{"compound": "pyrite-type MnTe2", "space_group": "Pa-3", "method": "r²SCAN+rVV10", "largest atomic moment [μB]": 4.36, "magnetisation [T]": 0.00, "size of the spin polarisation at Fermi level [%]": 0.0, "lead of parallel spins over the best other order [meV per magnetic atom]": -110, "experiment": "ordered moment = 5 μB (pyrite, for Mn)"}